DFT results

Mg2Au3Cu [Cmmm], (010) surface, 13.4 Å film
functional: r²SCAN
density of states within about 0.2 eV of the Fermi level: 0.301 states/eV per atom

CoPdSi [P4/nmm]
functional: r²SCAN
lattice constant a: 3.546 Å
lattice constant c: 5.980 Å
density: 8.545 g/cm³
mean distance to the nearest neighbour: 2.296 Å
shortest distance between two atoms: 2.248 Å

zinc-blende InAs [F4̄3m], Nb_In center, doped with 12.5% niobium
functional: PBEsol+DMFT
largest lasting moment of a d shell in the paramagnet: 1.644 μB
largest instantaneous moment of a d shell: 2.202 μB

HfPd [Cmcm], Ag substituting for Pd, 1 in 12
functional: GGA-PBEsol
substitution energy: 1.57 eV

HfNi₂ZnAl₄ intermetallic [I4/mmm], neutral v_Hf center, 32-atom supercell, elemental reference states
functional: SevenNet-0 (machine-learned potential)
defect formation energy: 1.81 eV

tantalum molybdenum sulfide (TaMoS₄) [P6̄m2], neutral v_Mo center, 24 atoms per supercell
functional: LDA
density of states within about 0.4 eV of the Fermi level: 0.691 states/eV per atom

Au2AgIn [I-4m2], (100) surface, 10.2 Å film
functional: r²SCAN
remark: doubtful
density of states within about 0.2 eV of the Fermi level: 0.282 states/eV per atom

CaMg₂P₂O₈ [P3̄]
functional: BEEF-vdW
remark: doubtful: it includes the strain energy of another functional's geometry
energy of formation: -2.79 eV per atom

Ra2AuO3 [Immm], (100) surface, 7.7 Å film
functional: r²SCAN
surface energy: 0.82 J/m²

barium gold silver phosphide (Ba₈Au₂AgP) [P2/m], neutral v_Au center, 24 atoms per supercell
functional: HSE
density of states within about 0.4 eV of the Fermi level: 0.765 states/eV per atom

ordered Cd₀.₅Hg₀.₅S₀.₅Se₀.₅(100) [Pmn2₁], 4.2 Å thick film
functional: LDA
calculated smallest direct gap: 1.725 eV

Ba2AuTe2F2 [P-4m2], Br substituting for Te, 1 in 8
functional: optB88-vdW
density of states within about 0.4 eV of the Fermi level: 0.369 states/eV per atom

Ca₂Zn₃Ga₄Al intermetallic [P4̄m2], neutral v_Ca center, 40-atom supercell, elemental reference states
functional: LDA
remark: doubtful: it includes the strain energy of another functional's geometry
defect formation energy: 3.10 eV

IrCu₃ intermetallic [P6₃/mmc], (101̄0) surface plane, 4.5 Å thick film
functional: GGA-PBEsol
density of states within about 0.2 eV of the Fermi level: 0.869 states/eV per atom

potassium silver gold arsenide (K₃AgAu₂As₂) [C2/m]
functional: HSE
bulk modulus: 24 GPa

SrSbAsO6 [P312], neutral O interstitial, 27-atom cell, from the pure elements
functional: MACE-MPA-0 (machine-learned potential)
defect formation energy: 1.57 eV

Sc5Zn4Al [P4/mmm]
functional: r²SCAN
lattice constant a: 3.333 Å
lattice constant c: 16.77 Å
density: 4.576 g/cm³
mean distance to the nearest neighbour: 2.884 Å
shortest distance between two atoms: 2.875 Å

Sc₅Si₂Te₂, (001)-oriented slab, film thickness ~11 Å, plane indexed on the ordered lattice
functional: r²SCAN
density of states within about 0.2 eV of the Fermi level: 0.915 states/eV per atom

Mg₂NiGa₃ intermetallic, (010)-oriented slab, ~8 Å thick, indexed on the ordered crystal's axes, outermost Mg replaced by In
functional: LDA
remark: doubtful
work function: 4.23 eV

tin germanide (SnGe₁₁) [P1], Sb_Ge center (site 9 of 11), 1 of 33 replaced
functional: SCAN
density of states within about 0.4 eV of the Fermi level: 0.173 states/eV per atom

Li₄Ba₃Bi₄ intermetallic [C2/m]
functional: vdW-DF3-opt2
density of states within about 0.4 eV of the Fermi level: 0.196 states/eV per atom

platinum silver oxide (PtAgO₂) [P2/m]
functional: r²SCAN
bulk modulus: 141 GPa

Sc₅Bi intermetallic [Cmmm]
functional: LDA
density of states within about 0.2 eV of the Fermi level: 1.711 states/eV per atom

ReOF₂ [C2/m]
functional: SevenNet-l3i5 (machine-learned potential)
remark: doubtful: it includes the strain energy of another functional's geometry
energy of formation: -1.77 eV per atom